KAu3S2 [C2/m]; PBE; electron effective mass 0.37 m0
Ga2AlAs3 [Cm]; PBE+SOC; electron effective mass 0.06 m0
thortveitite (scandium pyrosilicate) [C2/m], (001) in-plane biaxial strain of +2%; PBE; electron effective mass 2.14 m0
LiIn5Te8 [C2]; PBEsol; electron effective mass 0.09 m0
ordered W0.75Mo0.25O3 [P4mm], external pressure of 16 GPa; LDA (remark: doubtful: the gap is so narrow that the bands may be inverted); electron effective mass 0.21 m0
ordered In0.5Al1.5O3 [Cm], (100) in-plane biaxial strain of -0.75%; PBEsol; electron effective mass 0.34 m0
BaCaSn2O6 [P4/mmm]; r²SCAN; electron effective mass 0.22 m0
alpha-germanium(IV) nitride; AM05; electron effective mass 0.24 m0
ordered Sn0.1Si0.4Ge0.5 [I-4], under uniaxial strain of +1% in the [001] direction; PBEsol; electron effective mass 0.26 m0
ordered ScGa0.5Al0.5O3 [Cm]; MS2; electron effective mass 0.54 m0
SrTi2SnO6 [R32]; r²SCAN (remark: doubtful); electron effective mass 0.72 m0
ordered Cd0.5Zn0.5S [Cm], [100]–[010] shear strain: +1.8%; PBEsol; electron effective mass 0.14 m0